{"formula": "orthorhombic O8Sn3Zr", "sg": "Pmmm", "xc": "rVV10", "remark": "doubtful: it includes the strain energy of another functional's geometry", "formation enthalpy [eV atom⁻¹]": -2.27}
{"formula": "MgZrPdAg", "sg": "F-43m", "xc": "LDA", "formation enthalpy [eV atom⁻¹]": -0.45}
{"formula": "TiAs2O6H2", "sg": "P-3", "xc": "r2SCAN+D3(BJ)", "elastic stiffness constant C13 [GPa]": 21.31, "elastic stiffness constant C33 [GPa]": 38.33, "elastic stiffness constant C44 [GPa]": 29.49, "Voigt-Reuss-Hill Poisson ratio ν_VRH": 0.146}
{"formula": "Rb2SF4Br2", "sg": "I4/mmm", "xc": "MS2", "remark": "doubtful", "effective mass of electrons [m_e]": 0.49}